Calculated properties

Crystal, System, Theory, Shortest Cl-Ag bond length between adsorbate and surface [angstrom], Largest adsorption-induced change in Si-Cl bond length [angstrom]
clean (111) surface of silver with adsorbed chlorotrimethylsilane, "non-dissociative adsorption, θ = 0.87 nm⁻²", r2SCAN+rVV10, 2.93, 0.027